{"compound": "HfNi2Si3", "space_group": "I4/mmm", "system": "(116) surface, no spin", "method": "r2SCAN", "WF [eV]": 4.61}
{"compound": "perovskite GdGaO3", "method": "HSE06, on the structure from r2SCAN, of the electrons alone, at long wavelengths", "optical anisotropy Δn": 0.027, "refractive index": 2.043}
{"compound": "AgCuZnSiTe4", "space_group": "#82", "method": "r2SCAN+rVV10", "average volume per atom [Å³/atom]": 27.7}
{"compound": "hexagonal delafossite CuScO2", "method": "PBEsol, with HSE06's band energies", "hole weighted mobility μw (mobility × DOS mass^(3/2)) [cm2/V·s]": 240, "hole mobility perpendicular to the c axis in a tetragonal, trigonal or hexagonal crystal [cm2/V·s]": 6}
{"compound": "half-Heusler ScAuSn", "space_group": "#216", "method": "rev-vdW-DF2", "total magnetic moment per atom [Bohr magnetons per atom]": 0.00}
{"compound": "A-site-ordered perovskite SrCu3Sn4O12", "method": "HSE06", "HSE06 maximum zone-center phonon frequency without the non-analytical term correction [1/cm]": 694, "Raman scattering efficiency of the strongest peak above 50 cm⁻¹ (HSE06) [10⁻⁹ per cm and steradian]": 24.5, "sum of HSE06 scattering efficiencies of all Raman peaks above 50 cm⁻¹ excluding longitudinal optical phonons [10⁻⁹ per cm and steradian]": 83.9, "strongest-peak-to-total Raman area ratio A_peak/A_total (HSE06) [%]": 29}
{"compound": "chalcopyrite LiInTe2", "method": "Boltzmann equation in r2SCAN+rVV10", "fraction of the phonon thermal conductivity carried by interband tunneling at room temperature (r2SCAN BTE) [%]": 2.00, "r2SCAN Boltzmann-transport lattice thermal conductivity anisotropy (highest/lowest direction) at room temperature": 1.32, "lattice thermal conductivity along the least conductive direction at room temperature (BTE, r2SCAN) [W/mK]": 3.96, "average phonon broadening relative to mode frequency at room temperature from the BTE with the r2SCAN functional [%]": 1.30, "orientation-averaged phonon thermal conductivity at room temperature from r²SCAN Boltzmann transport calculations [W/mK]": 4.39}
{"compound": "(31-2)-oriented ZnNi4O5 surface", "space_group": "#12", "method": "r2SCAN+U", "surface energy γ [J/m^2]": 1.07}
{"compound": "eta-Mo3Fe3N", "space_group": "#227", "method": "r2SCAN", "calculated energy gap [eV]": 0.00}
{"compound": "Ba2PbCeO6", "space_group": "#148", "method": "HSE06", "calculated minimum vertical gap between the valence and conduction bands [eV]": 3.73}
{"compound": "In6Pb", "space_group": "R-3", "system": "(41-50) surface", "method": "r2SCAN", "surface energy γ [J/m^2]": 0.36}
{"compound": "Hg3SeS2", "space_group": "Imm2", "system": "temperature: 300, grain: 20", "method": "Boltzmann equation in the hybrid HSE06", "average κL at room temperature (HSE06, BTE) [W/mK]": 1.01, "HSE06 Boltzmann-transport lattice thermal conductivity κl along the poorest-conducting direction at room temperature [W/mK]": 0.98, "ratio of maximum to minimum directional lattice thermal conductivity at room temperature from the Boltzmann transport equation with HSE06": 1.06, "HSE06-BTE average phonon linewidth normalized by frequency at room temperature [%]": 6.74, "fractional contribution of the wave-like channel to κph at room temperature (BTE, HSE06 force constants) [%]": 11.37, "HSE06 mean lattice thermal conductivity κ_lat at room temperature including boundary scattering in 20 nm grains [W/mK]": 0.557}
{"compound": "HgCd7Te8", "space_group": "F-43m", "method": "derived from AMSET without the carriers' screening of phonons (r2SCAN's bands fitted to HSE06's, with spin-orbit coupling), and from the phonons' Boltzmann equation (r2SCAN+rVV10)", "figure of merit zT at 600 K and optimal electron doping, with κl scaled from its 300 K value": 0.292}
{"compound": "(331)-oriented IrPdB surface", "space_group": "#43", "method": "r2SCAN", "surface energy γ [J/m^2]": 2.13}
{"compound": "BaSnS2", "space_group": "#14", "method": "AMSET without the carriers' screening of phonons (r2SCAN's bands fitted to HSE06's, with spin-orbit coupling)", "relative contribution of polar optical phonons to electron scattering in the pure crystal at 600 K [%]": 96, "ratio of the maximum n-type power factor along the best axis to the worst-axis power factor at the same carrier concentration (AMSET, 600 K)": 6.1, "peak n-type thermoelectric power factor S²σ at 600 K along the most favorable axis, from AMSET [μW/(cm K²)]": 10.8, "electrical conductivity at an electron concentration of 10¹⁹ cm⁻³ and 600 K (AMSET) [S/cm]": 12, "AMSET carrier mobility at an n-type doping level of 10¹⁹ cm⁻³ and T = 600 K [cm2/V·s]": 7}
{"compound": "TiRhZn", "space_group": "#164", "method": "r2SCAN", "average volume per atom [Å³/atom]": 14.4}
{"compound": "AuAlSe2", "space_group": "#122", "method": "HSE06 with spin-orbit coupling where it matters, at 300 K", "m*_DOS,e (HSE06) [m_e]": 0.12}
{"compound": "Mg2V4O9", "space_group": "C2/c", "method": "r2SCAN", "average volume per atom [Å³/atom]": 9.9}
{"compound": "Mg3Ga2S6", "space_group": "R3", "system": "temperature: 300", "method": "Boltzmann equation in the hybrid HSE06", "average κL at room temperature (HSE06, BTE) [W/mK]": 6.30, "HSE06 Boltzmann-transport lattice thermal conductivity κl along the poorest-conducting direction at room temperature [W/mK]": 6.20, "ratio of maximum to minimum directional lattice thermal conductivity at room temperature from the Boltzmann transport equation with HSE06": 1.02, "HSE06-BTE average phonon linewidth normalized by frequency at room temperature [%]": 1.39, "fractional contribution of the wave-like channel to κph at room temperature (BTE, HSE06 force constants) [%]": 2.38}
{"compound": "Sc2SbTe", "space_group": "#123", "method": "r2SCAN+rVV10", "rigidity modulus [GPa]": 43, "E-modulus [GPa]": 107}
{"compound": "ScSbTe3", "space_group": "#160", "method": "HSE06", "calculated energy gap [eV]": 0.95}
{"compound": "KSbS2", "space_group": "C2/c", "system": "(111) surface", "method": "r2SCAN+rVV10", "surface energy γ [J/m^2]": 0.32}
{"compound": "ZnGaPS", "space_group": "#160", "method": "r2SCAN", "static dielectric constant": 10.1}
{"compound": "CaAlTaO5", "space_group": "#15", "method": "r2SCAN", "E_f [eV/atom]": -3.32}
{"compound": "(10-1)-oriented SrAl2O4 surface", "space_group": "#5", "method": "r2SCAN+rVV10", "surface energy γ [J/m^2]": 1.70}
{"compound": "Hg4BeSe5", "space_group": "I-4", "method": "r2SCANh", "calculated minimum vertical gap between the valence and conduction bands [eV]": 0.60, "mass per unit volume [g/cm3]": 7.65, "formation energy ΔEcp relative to the most competing phases [meV per atom]": 20}
{"compound": "CaAgSi2", "space_group": "Cmcm", "method": "r2SCAN", "average volume per atom [Å³/atom]": 19.8}
{"compound": "chalcopyrite MgSiAs2", "space_group": "I-42d", "method": "r2SCAN", "r2SCAN phonon thermal conductivity in the a direction at room temperature from Boltzmann transport theory [W/mK]": 20.99, "lattice thermal conductivity along the b axis at room temperature (BTE, r2SCAN) [W/mK]": 20.99, "phonon thermal conductivity along the c axis at room temperature from r2SCAN Boltzmann transport calculations [W/mK]": 21.45, "cutoff MFP giving half of the total lattice thermal conductivity at room temperature by the BTE with the r2SCAN meta-GGA [nm]": 231.0, "κL (avg., isotopically pure, 300 K, r2SCAN-BTE) [W/mK]": 21.38, "four-phonon contribution to the total scattering rate of heat-carrying phonons at room temperature (BTE, r2SCAN) [%]": 10.5}
{"compound": "Sr2Ti3O8", "space_group": "#35", "method": "r2SCANh", "static dielectric constant": 92.5}
{"compound": "Li3Zn2SbO6", "space_group": "#12", "method": "r2SCAN", "mass per unit volume [g/cm3]": 5.31, "formation energy ΔEcp relative to the most competing phases [meV per atom]": 12, "E_coh [eV/atom]": 4.13}
{"compound": "Li5Tl2", "space_group": "R-3m", "method": "the Boltzmann equation for a metal (r2SCAN, scaled by Ziman's formula, with PBEsol's spin-orbit correction)", "r2SCAN Ziman electron-phonon resistivity at 77 K, SOC-corrected where applicable [μΩ cm]": 4.60}
{"compound": "(101)-oriented Mn2(PO4)F surface", "space_group": "#15", "method": "r2SCAN+U", "surface energy γ [J/m^2]": 0.80}